Within vdW-DF-cx, Cs$_2$Cl (R$\bar{3}$m) is found to have a volume per atom of 62 A^3/atom.
Cs2LiLuCl6 (Fm-3m) was studied in r²SCAN+rVV10, where its magnetization M equals 0.0 Bohr magnetons per atom.
Within r²SCAN+rVV10, Ba2LaN2 (R-3m) is found to have a density ρ of 5.40 g/cm^3, an energy above the convex hull of competing phases of 15 meV per atom, an E$_{coh}$ of 4.66 eV per atom and a DOS at the Fermi level of 0.43 per eV per atom.
MgTiW$_3$N$_6$ (P6$_3$22) was studied in r2SCAN, where its magnetization M equals 0.0 Bohr magnetons per atom.
Within HSE (33% exact exchange) defect energies in mass action, GaP doped to 10^17 cm⁻³ with beryllium, grown at 720 °C in 10^−1 bar of hydrogen with the anion chemical potential a fraction 0.3 of the way from the anion-poor to the anion-rich limit, and subsequently annealed at 550 °C (remark: an upper limit) is found to have a compensating charge density (log10 of the value in cm⁻³) of 12.
Cs$_4$LiTiO$_4$ (I$\bar{4}$) was studied in PBE, where its volume per atom equals 46 A^3/atom.
Within HSE06, ZnBeTe$_2$ (Pmc2$_1$) is found to have a computed bandgap of 2.4 eV.
The (2 1 1) surface of Ba$_2$PdAu (Fm$\bar{3}$m) was studied in r2SCAN, where its specific surface energy equals 0.5 J m-2.
Bi$_2$NF$_3$ (P$\bar{4}$m2) was studied in r²SCAN+rVV10, where its density ρ equals 9.15 g/cm^3, its energy above the convex hull of competing phases equals 296 meV per atom and its E$_{coh}$ equals 3.58 eV per atom.
BaRhGe$_3$ (I4mm) was studied in PBE, where its heat of formation equals -0.6 eV per atom.
dilute Ta in Cu (550 °C, −0.8 GPa) was studied in LDA (remark: positive pressure is hydrostatic tension), where its solute–vacancy binding energy equals 0.162 eV, its solute-induced relaxation volume equals 8.17 Å^3, its pre-exponential frequency factor equals 4.21 THz and its log₁₀[D$_{solute}$/(cm² s⁻¹)] equals -14.49.
Within HSE06, BaSiAs$_2$ (I$\bar{4}$m2) is found to have a computed minimum direct band gap of 0.58 eV.
Within r²SCAN+rVV10, Pb6BeI14 (R3) is found to have a heat of formation of -0.7 eV per atom.
Within PBE, the (0 1 0) surface of Ba$_2$La$_7$In$_3$O$_3$ (Cmmm) (another cut) is found to have a specific surface energy of 0.7 J m-2.
the osmium (0001) facet at a temperature of 25 °C, a pressure of 1000 Pa and a strain of +1% was studied in PBE (remark: counted from water less hydrogen), where its energy of oxygen in the adsorbed state equals -0.13 eV.
BaHg (Pm$\bar{3}$m) was studied in PBE, where its magnetization M equals 0.0 Bohr magnetons per atom.